Crystal	Space group	System	Theory	Remark	Work function [eV]	observed
(010) SrPdNiGa5 surface	Imm2, No. 44	thickness t = 14.2 Å	DFT-r2SCAN	-	3.93	-
(100) BaPt4In6 surface	I-42m, No. 121	thickness t = 10.6 Å	DFT-HSE06	-	4.16	-
(11-20) VHf2TaC4 surface	R-3m, No. 166	thickness t = 4.7 Å	r²SCAN+SOC	-	3.90	-
SrCuGe	I41md	(110) surface, 7.6 Å film	HSEsol	-	3.42	-
(010) Y6SbTe3S2 surface	C2/m, No. 12	thickness t = 6.2 Å	DFT-HSE06	-	2.58	-
InSn3	-	(0001) film, about 11 Å thick	HSE12s+SOC	doubtful: this k-mesh is coarse for a metal	4.09	-
Fe2Co3Ga	P-3m1	(10-10) surface, 3.4 Å film	DFT-HSE06	-	3.98	-
(110) Ba8Pt3Pd2 surface	C2/m, No. 12	thickness t = 22.9 Å	DFT-r2SCAN	doubtful: the differences between the cells may be largely numerical noise or rounding	2.21	-
Pd6Ge2S	P-62m	(10-10) surface, 6.0 Å film	DFT-r2SCAN	-	4.78	-
(11-20) AgAl6 surface	R-3m, No. 166	thickness t = 4.3 Å	DFT-r2SCAN	-	4.25	-
Rh3Zn2Sb	P-3m1	(11-20) surface, 4.3 Å film	SCAN+rVV10	-	4.77	-
(0001) 9R copper surface	-	thickness t = 12.4 Å	DFT-r2SCAN	doubtful: the k-mesh, or the interpolation on it, may be too coarse	4.96	Cu (Fm-3m): work function 4.65 eV (clean metal electrode)
(100) Sr6Zn5Al surface	Cmmm, No. 65	thickness t = 8.1 Å	WC	-	2.84	-
(101) LaPd4In2 surface	I4/mmm, No. 139	thickness t = 8.7 Å	DFT-PBEsol	-	4.50	-
Mn3Co2	-	(001) film, about 9 Å thick ({11-21} on the underlying hexagonal axes), with Ni for the outermost Co	DFT-PBEsol	doubtful	4.54	-
Hf2Zr3Se4Te6	Cm	sheet, 2 layers	rev-vdW-DF2	-	5.02	-
(0001) UPt3 surface	P63/mmc, No. 194	thickness t = 7.4 Å	HISS	doubtful	4.52	-
Nb3WMo2	-	(010)-oriented film, ~8 Å thick ({100} of the parent tetragonal lattice), outermost Mo replaced by Cu	HISS	-	3.68	-
(10-10) Zr8NO2 surface	P-3m1, No. 164	thickness t = 5.8 Å	HSE03	-	3.12	-
(100) PdAu2Sn6 surface	C2/m, No. 12	thickness t = 20.2 Å	vdW-DF-cx	-	4.18	-
(010) TaNbMoP3 surface	Cm, No. 8	thickness t = 8.2 Å	HSE03+SOC	-	4.24	-
(010) Sc3CoCu2 surface	Cmmm, No. 65	thickness t = 6.7 Å	DFT-r2SCAN	-	3.67	-
TaNbVW	-	(110)-oriented film, roughly 11 angstroms thick	rev-vdW-DF2	-	4.90	-
(001) LaRhIn2 surface	Cmcm, No. 63	thickness t = 4.0 Å	HISS	-	3.53	-